Computed values

r²SCAN+rVV10 with HSE06 band edges predicts that a Hᵢ center in DyPSe₃S (P1̄) (under the most favorable growth conditions for the defect) (remark: further charges may be stable) has a formation energy ΔEf with the Fermi level at the center of the bandgap of 1.17 eV.